DFT results

According to HSE06-D3(BJ)//r2SCAN+rVV10, the reaction O-H* + HfCpCl3 → O-HfCl3* + CpH (HfCpCl3 = trichloro(cyclopentadienyl)hafnium) on a-SiO2 with an OH site density of 4.1 sites/nm² (1.45 nm² surface unit cell) (remark: r2SCAN+rVV10 missed its lab check on barriers; one patch of a glass that a learned potential made; the adsorbed and transition states count from slightly different forms of the surface; the reference surface relaxed to a lower form; the slab has a lower form) has an energy barrier with respect to the adsorbed state of 1.19 eV.
At the r2SCAN+rVV10 level, the etch step I(g) → I (on its neighbour Si), with the surface's Si-Si parted (the first reaction of I• near the Si-Si chain bond of (*Si)(*SiH)2SiI) on Si(110):H with one H per top Si (surface unit cell of 1.25 nm²) (remark: this method missed its lab check on barriers; a barrierless path may exist; another bond may react more easily; semilocal DFT tends to lower or remove radicals' barriers) shows a reaction barrier with respect to the adsorbed reactant of 0.21 eV and an Ea,rev of 0.13 eV.